First-principles data

1. Rh3Si (No. 140), (101) slab, 8.6 Å thick film: GGA-PBEsol vacuum work function 4.98 eV
2. Ga3Al2PAs4 (No. 8): HSE E_f -0.54 eV per atom
3. Au3Ag2In (No. 187), (11-20) slab, 4.4 Å thick film: GGA-PBEsol (remark: doubtful) vacuum work function 4.86 eV
4. MoCuAl4 (No. 139), neutral molybdenum vacancy, 24-atom simulation cell: MVS DOS within ~0.4 eV of E_F 0.308 states/eV per atom
5. MgGa5 (No. 12), neutral magnesium vacancy, 36-atom simulation cell: GGA-PBEsol DOS within ~0.4 eV of E_F 0.369 states/eV per atom
6. La6Al7 (R-3m), Gd substituting for La (16-fold site), 1 in 12: GGA-PBEsol DOS within ~0.4 eV of E_F 0.757 states/eV per atom, spin polarization around the Fermi energy -3.89 %, total spin magnetic moment of the cell 7.087 μB, max. atomic spin moment m_s 7.006 μB
7. Fe5Co (No. 164): OFR2 (remark: doubtful: the cells may be in different spin or electronic states, so their differences needn't come from the stated change) DOS within ~0.4 eV of E_F 1.442 states/eV per atom
8. MgCd2Zn2S5 (Imm2), (010) surface, 7.9 Å film: GGA-PBEsol γ_surf 0.49 J/m^2
9. Mg2YPd4Al (R-3m): HSE (remark: doubtful: it includes the strain energy of another functional's geometry) E_f -0.94 eV per atom
10. Co2AuSn (No. 47), gallium dopant on a cobalt site (site 1 of 2), in-plane biaxial strain of +1%, (100)-oriented ({110} in the tetragonal setting), 1 of 16 sites doped: SOGGA DOS within ~0.4 eV of E_F 1.018 states/eV per atom, spin polarization around the Fermi energy -29.97 %, total spin magnetic moment of the cell 6.056 μB, max. atomic spin moment m_s 0.768 μB
11. YLuO3 (Cm): r²SCAN calculated largest gap near E_F 4.577 eV, calculated E_gap (HOMO-LUMO) 4.577 eV
12. Ti3Cu4Si2 (No. 189), (10-10) slab, 10.5 Å thick film: HSE (remark: doubtful: it includes the strain energy of another functional's geometry) γ_surf 2.35 J/m^2
13. Ti2CrAg (No. 123): PET-OMat-S (machine-learned potential) elastic constant C44 31.41 GPa, Poisson's ratio (Voigt–Reuss–Hill average) 0.375
14. Ba2Sr2Zn, (001) thin film, ~13 Å thick, indexed on the ordered crystal's axes: r²SCAN DOS within ~0.2 eV of E_F 1.235 states/eV per atom
15. Ba3MoO6 (No. 14), cesium dopant on a barium site (6-fold site), site fraction 1/12: optPBE-vdW total spin magnetic moment of the cell 1.001 μB, max. atomic spin moment m_s 0.301 μB
16. LaCO (No. 12): HSE06@PBE calculated largest gap near E_F 4.612 eV, calculated E_gap (HOMO-LUMO) 4.612 eV
17. A15 V3Au (Pm-3n), In substituting for Au, 1 in 8: r²SCAN DOS within ~0.4 eV of E_F 1.284 states/eV per atom
18. Zr3S2Se4, neutral zirconium vacancy (next to 4 S and 2 Se) in a sheet, relative to the pure elements, supercell of 27 atoms: rev-vdW-DF2 (remark: doubtful: it includes the strain energy of another functional's geometry) formation enthalpy 6.61 eV
19. Sc6Al2CO (No. 225): SG4 DOS within ~0.4 eV of E_F 0.457 states/eV per atom
20. In2GaPSb2 (No. 119): PET-MAD-S 1.6 (machine-learned potential) lowest q = 0 optical phonon frequency ν_opt (minus sign if imaginary) 50.54 cm⁻¹
21. PtNiGe2 (No. 11), (010) slab, 5.4 Å thick film: PBEsol+DMFT long-time d-shell moment in the paramagnet (maximum over sites) 0.047 μB, maximum short-time (τ = 0) d-shell moment 0.982 μB, quasi-particle mass in units of the bare band mass 1.102
22. In3AsSb2 (Cm): vdW-DF2 DOS within ~0.4 eV of E_F 0.366 states/eV per atom
23. nickel orthosilicate spinel, magnesium dopant on a nickel site, site fraction 1/8: r²SCAN energy of substitution -3.87 eV
24. B3As2Sb (No. 119), tin dopant on an arsenic site, site fraction 1/10: r²SCAN lattice parameter a 3.517 angstrom, lattice constant c 14.95 angstrom, average distance from the dopant site to its 4 nearest neighbors 2.258 angstrom, relative change in volume per atom 1.760 %
25. FeCo4Al5 (No. 123), neutral cobalt vacancy (site 1 of 2), relative to the pure elements, supercell of 40 atoms: r²SCAN (remark: doubtful) formation enthalpy 1.10 eV
26. LuNi (No. 62), (010) slab, 8.0 Å thick film: r2SCAN+rVV10 vacuum work function 3.78 eV
27. Sc2In2AlGa2N7 (No. 8): GGA-PBEsol electron effective mass 0.21 m_0
28. Ca4SmB3O10 (No. 8), strontium dopant on a calcium site (site 1 of 2), site fraction 1/8: HISS calculated E_gap (HOMO-LUMO) 5.958 eV, total spin magnetic moment of the cell 10 μB, max. atomic spin moment m_s 4.862 μB
29. Ti3Fe (No. 63), neutral titanium vacancy (14-fold site), 24-atom simulation cell: HSE DOS within ~0.4 eV of E_F 0.780 states/eV per atom
30. Sr3PtSn3 (No. 2), calcium dopant on a strontium site (15-fold site), site fraction 1/12: r²SCAN energy of substitution 0.05 eV
31. BaHfAu2Ga2 (No. 187): PET-OMAD-S (machine-learned potential) lowest q = 0 optical phonon frequency ν_opt (minus sign if imaginary) 59.08 cm⁻¹
32. BaOsCoO6 (P312): HISS calculated largest gap near E_F 2.287 eV, calculated E_gap (HOMO-LUMO) 2.287 eV, max. atomic spin moment m_s 0.573 μB